zirconium at the coincidence-lattice interface between the (110) face of Mo and the (001) face of TiN, areal solute density 1/0.84 nm⁻², commensurate 12:10 surface cells, θ = 26.2°, ε(TiN) = -1.9%, -4.1% by r2SCAN meta-GGA (remark: not checked against measurements; an idealized interface, with no sites tried inside the TiN; the fracture surfaces are metastable) => ΔE$_{seg}$^s, bulk Mo substitutional site → TiN fracture surface (negative if segregation is favored) 3.04 eV
Ge-doped Σ3(110) twist grain boundary in bcc molybdenum, 1 solute atom per 0.84 nm² by r2SCAN meta-GGA (remark: not checked against measurements) => FS segregation energy with the solute in its most stable site on either fracture surface, substitutional site in bulk Mo as zero (negative = bound) -1.63 eV